We ran r²SCAN+rVV10 on one CO2 molecule in hydrogenated amorphous silicon carbonitride (SiCN:H) with 39% H (modelled as Si36N22C28H54) (at one cell's lowest site, centred 2.84 Å from the nearest atom of the undisturbed glass, closest contact O to H 2.66 Å, at rest) (remark: the glass is a bond-switching model; for the intact gas, which may also react with the glass) and found that its highest harmonic normal-mode frequency of the gas species with the glass network fixed is 2400 1/cm, its ω_harm of the guest (2nd highest mode, fixed host) is 1350 1/cm, its harmonic vibrational frequency of the guest's 3rd highest mode with the glass atoms frozen is 640 1/cm, its 4th highest harmonic frequency of the guest (host atoms fixed) is 640 1/cm, its 5th highest harmonic frequency of the guest (host atoms fixed) is 60 1/cm and its 6th highest harmonic frequency of the guest (host atoms fixed) is 60 1/cm. When one H2O molecule in amorphous SiO2 of ordinary density, built by bond switching (at one cell's lowest site, centred 2.11 Å from the nearest atom of the undisturbed glass, closest contact H to O 1.83 Å, at rest) is calculated with r²SCAN+rVV10 (remark: the glass is a bond-switching model), the 7th highest harmonic frequency of the guest (host atoms fixed) is 440 1/cm, the 8th highest harmonic frequency of the guest (host atoms fixed) is 360 1/cm and the 9th highest harmonic frequency of the guest (host atoms fixed) is 200 1/cm. When one N2 molecule in organosilicate glass (SiCOH) with 25% of the bridging O atoms replaced by CH2 (Si32C16O48H32 supercell) (energetically preferred site in one glass model, centered 3.25 Å from the nearest atom of the unperturbed network, closest approach N–H at 2.98 Å, guest at rest) is calculated with r²SCAN+rVV10 (remark: the glass is a bond-switching model), the highest harmonic normal-mode frequency of the gas species with the glass network fixed is 2490 1/cm, the ω_harm of the guest (2nd highest mode, fixed host) is 60 1/cm, the harmonic vibrational frequency of the guest's 3rd highest mode with the glass atoms frozen is 40 1/cm and the 4th highest harmonic frequency of the guest (host atoms fixed) is 30 1/cm. When one He atom in Si2N2O in the amorphous state (energetically preferred site in one glass model, centered 2.75 Å from the nearest atom of the unperturbed network, closest approach He–O at 2.76 Å, guest at rest) is calculated with r²SCAN+rVV10 (remark: a learned potential made the glass), the highest harmonic normal-mode frequency of the gas species with the glass network fixed is 180 1/cm, the ω_harm of the guest (2nd highest mode, fixed host) is 160 1/cm and the harmonic vibrational frequency of the guest's 3rd highest mode with the glass atoms frozen is 110 1/cm. We ran r²SCAN+rVV10 on one CO molecule in SiO2 glass with six Si atoms per OH group (represented by Si36O75H6) (site of lowest insertion energy in one supercell, nearest atom of the unperturbed glass 3 Å from its center, tightest contact O–O 3.06 Å, thermal motion neglected) (remark: the glass is a bond-switching model) and found that its highest harmonic normal-mode frequency of the gas species with the glass network fixed is 2170 1/cm, its ω_harm of the guest (2nd highest mode, fixed host) is 150 1/cm, its harmonic vibrational frequency of the guest's 3rd highest mode with the glass atoms frozen is 110 1/cm, its 4th highest harmonic frequency of the guest (host atoms fixed) is 90 1/cm, its 5th highest harmonic frequency of the guest (host atoms fixed) is 70 1/cm and its 6th highest harmonic frequency of the guest (host atoms fixed) is 60 1/cm. When one Ne atom in Si46N32C26H28 model of a-SiCN:H at 21 at% H (energetically preferred site in one glass model, centered 2.34 Å from the nearest atom of the unperturbed network, closest approach Ne–H at 2.35 Å, guest at rest) is calculated with r²SCAN+rVV10 (remark: the glass is a bond-switching model; bonds of the glass change; counted from a lower form of the glass), the highest harmonic normal-mode frequency of the gas species with the glass network fixed is 70 1/cm and the ω_harm of the guest (2nd highest mode, fixed host) is 30 1/cm. We ran r²SCAN+rVV10 on one Kr atom in BPSG (Si28B6P4O75 model, Si:B:P = 14:3:2) (energetically preferred site in one glass model, centered 3.06 Å from the nearest atom of the unperturbed network, closest approach Kr–O at 3.18 Å, guest at rest) (remark: the glass is a bond-switching model) and found that its highest harmonic normal-mode frequency of the gas species with the glass network fixed is 80 1/cm, its ω_harm of the guest (2nd highest mode, fixed host) is 30 1/cm and its harmonic vibrational frequency of the guest's 3rd highest mode with the glass atoms frozen is 20 1/cm. When one CO molecule in hydrogenated amorphous silicon (a-Si:H) containing 10% hydrogen (H12Si108 supercell) (energetically preferred site in one glass model, centered 2.5 Å from the nearest atom of the unperturbed network, closest approach O–H at 2.53 Å, guest at rest) is calculated with r²SCAN+rVV10 (remark: a learned potential made the glass; for the intact gas, which may also react with the glass), the highest harmonic normal-mode frequency of the gas species with the glass network fixed is 2150 1/cm, the ω_harm of the guest (2nd highest mode, fixed host) is 140 1/cm, the harmonic vibrational frequency of the guest's 3rd highest mode with the glass atoms frozen is 120 1/cm, the 4th highest harmonic frequency of the guest (host atoms fixed) is 120 1/cm, the 5th highest harmonic frequency of the guest (host atoms fixed) is 80 1/cm and the 6th highest harmonic frequency of the guest (host atoms fixed) is 60 1/cm. When one triplet O2 molecule in FSG (SiOF) with 7 at.% F (modeled as Si36F8O68) (energetically preferred site in one glass model, centered 3.02 Å from the nearest atom of the unperturbed network, closest approach O–F at 3.02 Å, guest at rest) is calculated with r²SCAN+rVV10 (remark: the glass is a bond-switching model; the search can miss sites where the gas takes an electron or reacts), the highest harmonic normal-mode frequency of the gas species with the glass network fixed is 1630 1/cm, the ω_harm of the guest (2nd highest mode, fixed host) is 90 1/cm, the harmonic vibrational frequency of the guest's 3rd highest mode with the glass atoms frozen is 80 1/cm, the 4th highest harmonic frequency of the guest (host atoms fixed) is 60 1/cm, the 5th highest harmonic frequency of the guest (host atoms fixed) is 50 1/cm and the 6th highest harmonic frequency of the guest (host atoms fixed) is 40 1/cm. When one CO2 molecule in SiOCN glass (H atomic fraction 11%, model stoichiometry Si40O40N18C10H14) (at one cell's bottleneck, in a ring of 8 Si, 1 C, 1 N and 6 O atoms, centred 1.93 Å from the nearest atom of the undisturbed glass, closest contact O to O 2.40 Å, at the transition state) is calculated with r²SCAN+rVV10 (remark: the glass is a bond-switching model; for the intact gas, which may also react with the glass), the 7th highest harmonic frequency of the guest (host atoms fixed) is 180 1/cm and the 8th highest harmonic frequency of the guest (host atoms fixed) is 150 1/cm. When one CH4 molecule in organosilicate glass (SiCOH) with one methyl group to three Si (modelled as Si30C10O55H30) (at one cell's bottleneck, centred 1.16 Å from the nearest atom of the undisturbed glass, closest contact H to H 2.15 Å, at the transition state) is calculated with r²SCAN+rVV10 (remark: the glass is a bond-switching model), the highest harmonic normal-mode frequency of the gas species with the glass network fixed is 3190 1/cm, the ω_harm of the guest (2nd highest mode, fixed host) is 3160 1/cm, the harmonic vibrational frequency of the guest's 3rd highest mode with the glass atoms frozen is 3140 1/cm, the 4th highest harmonic frequency of the guest (host atoms fixed) is 3030 1/cm, the 5th highest harmonic frequency of the guest (host atoms fixed) is 1560 1/cm and the 6th highest harmonic frequency of the guest (host atoms fixed) is 1550 1/cm. We ran r²SCAN+rVV10 on one HF molecule in a-SiN:H with 20 at.% H (Si44N62H26 model) (guest at the saddle point in one glass model's migration bottleneck, inside a ring with 9 Si and 9 N members, centred 1.58 Å from the nearest atom before gas insertion, tightest contact H to N 1.40 Å) (remark: the glass is a bond-switching model; for the intact gas, which may also react with the glass) and found that its highest harmonic normal-mode frequency of the gas species with the glass network fixed is 1810 1/cm, its ω_harm of the guest (2nd highest mode, fixed host) is 1240 1/cm, its harmonic vibrational frequency of the guest's 3rd highest mode with the glass atoms frozen is 1140 1/cm, its 4th highest harmonic frequency of the guest (host atoms fixed) is 370 1/cm and its 5th highest harmonic frequency of the guest (host atoms fixed) is 240 1/cm. We ran r²SCAN+rVV10 on one CO2 molecule in a-C:H with 36 at.% H (modeled as C96H54) (energetically preferred site in one glass model, centered 2.05 Å from the nearest atom of the unperturbed network, closest approach O–H at 2.27 Å, guest at rest) (remark: the glass is a bond-switching model; for the intact gas, which may also react with the glass) and found that its 7th highest harmonic frequency of the guest (host atoms fixed) is 160 1/cm, its 8th highest harmonic frequency of the guest (host atoms fixed) is 150 1/cm and its 9th highest harmonic frequency of the guest (host atoms fixed) is 80 1/cm. We ran r²SCAN+rVV10 on one CH4 molecule in amorphous Si4O5N2 (at one cell's bottleneck, in a ring of 9 Si, 2 N and 7 O atoms, centred 1.94 Å from the nearest atom of the undisturbed glass, closest contact H to N 2.05 Å, at the transition state) (remark: a learned potential made the glass) and found that its 7th highest harmonic frequency of the guest (host atoms fixed) is 1390 1/cm, its 8th highest harmonic frequency of the guest (host atoms fixed) is 1370 1/cm, its 9th highest harmonic frequency of the guest (host atoms fixed) is 1340 1/cm, its 10th highest harmonic frequency of the guest (host atoms fixed) is 850 1/cm, its 11th highest harmonic frequency of the guest (host atoms fixed) is 520 1/cm and its 12th highest harmonic frequency of the guest (host atoms fixed) is 470 1/cm. We ran r²SCAN+rVV10 on one Ar atom in AlN in the amorphous state (transition state at the bottleneck of one cell, ring of 6 Al and 6 N atoms, centered 1.91 Å from the nearest atom of the unperturbed glass, shortest Ar–Al distance 2.25 Å) (remark: a learned potential made the glass; bonds of the glass change; a lower path may be missing) and found that its highest harmonic normal-mode frequency of the gas species with the glass network fixed is 400 1/cm and its ω_harm of the guest (2nd highest mode, fixed host) is 280 1/cm. We ran r²SCAN+rVV10 on one Kr atom in a-BN with sp² hybridization (energetically preferred site in one glass model, centered 3.07 Å from the nearest atom of the unperturbed network, closest approach Kr–B at 3.14 Å, guest at rest) (remark: the glass is a bond-switching model) and found that its highest harmonic normal-mode frequency of the gas species with the glass network fixed is 100 1/cm, its ω_harm of the guest (2nd highest mode, fixed host) is 40 1/cm and its harmonic vibrational frequency of the guest's 3rd highest mode with the glass atoms frozen is 40 1/cm. We ran r²SCAN+rVV10 on one CO molecule in hydrogenated amorphous silicon carbide (SiC:H) with 42% H (modelled as Si40C44H60) (at one cell's lowest site, centred 2.3 Å from the nearest atom of the undisturbed glass, closest contact C to H 2.46 Å, at rest) (remark: the glass is a bond-switching model; for the intact gas, which may also react with the glass) and found that its highest harmonic normal-mode frequency of the gas species with the glass network fixed is 2140 1/cm, its ω_harm of the guest (2nd highest mode, fixed host) is 210 1/cm, its harmonic vibrational frequency of the guest's 3rd highest mode with the glass atoms frozen is 170 1/cm, its 4th highest harmonic frequency of the guest (host atoms fixed) is 120 1/cm, its 5th highest harmonic frequency of the guest (host atoms fixed) is 100 1/cm and its 6th highest harmonic frequency of the guest (host atoms fixed) is 70 1/cm. When one H2O molecule in amorphous Si42C10O64 cell representing H-free SiOC with 9 at.% C (energetically preferred site in one glass model, centered 2.61 Å from the nearest atom of the unperturbed network, closest approach H–O at 2.09 Å, guest at rest) is calculated with r²SCAN+rVV10 (remark: the glass is a bond-switching model; for the intact gas, which may also react with the glass), the highest harmonic normal-mode frequency of the gas species with the glass network fixed is 3830 1/cm, the ω_harm of the guest (2nd highest mode, fixed host) is 3720 1/cm, the harmonic vibrational frequency of the guest's 3rd highest mode with the glass atoms frozen is 1600 1/cm, the 4th highest harmonic frequency of the guest (host atoms fixed) is 490 1/cm, the 5th highest harmonic frequency of the guest (host atoms fixed) is 430 1/cm and the 6th highest harmonic frequency of the guest (host atoms fixed) is 280 1/cm. We ran r²SCAN+rVV10 on one CO2 molecule in amorphous SiBCN with 8% H (modelled as Si28B24N54C8H10) (at one cell's lowest site, centred 2.78 Å from the nearest atom of the undisturbed glass, closest contact O to H 2.41 Å, at rest) (remark: the glass is a bond-switching model; for the intact gas, which may also react with the glass) and found that its 7th highest harmonic frequency of the guest (host atoms fixed) is 50 1/cm and its 8th highest harmonic frequency of the guest (host atoms fixed) is 30 1/cm. When one HF molecule in organosilica glass (SiCOH) with Si:CH3 = 3:2 (model composition Si27C18O45H54) (saddle point at a single cell's diffusion bottleneck, whose center is 1.49 Å from the closest atom of the guest-free glass, closest contact d(H–O) = 1.56 Å) is calculated with r²SCAN+rVV10 (remark: the glass is a bond-switching model; what the saddle joins is unconfirmed; a lower path may be missing; the top is approximate, as no saddle converged), the highest harmonic normal-mode frequency of the gas species with the glass network fixed is 3270 1/cm, the ω_harm of the guest (2nd highest mode, fixed host) is 910 1/cm, the harmonic vibrational frequency of the guest's 3rd highest mode with the glass atoms frozen is 740 1/cm, the 4th highest harmonic frequency of the guest (host atoms fixed) is 260 1/cm and the 5th highest harmonic frequency of the guest (host atoms fixed) is 140 1/cm. We ran r²SCAN+rVV10 on one H2O molecule in Si32P4O74 supercell representing PSG with Si/P = 8 (energetically preferred site in one glass model, centered 2.16 Å from the nearest atom of the unperturbed network, closest approach H–O at 1.70 Å, guest at rest) (remark: the glass is a bond-switching model) and found that its highest harmonic normal-mode frequency of the gas species with the glass network fixed is 3550 1/cm, its ω_harm of the guest (2nd highest mode, fixed host) is 3230 1/cm, its harmonic vibrational frequency of the guest's 3rd highest mode with the glass atoms frozen is 1600 1/cm, its 4th highest harmonic frequency of the guest (host atoms fixed) is 970 1/cm, its 5th highest harmonic frequency of the guest (host atoms fixed) is 830 1/cm and its 6th highest harmonic frequency of the guest (host atoms fixed) is 590 1/cm.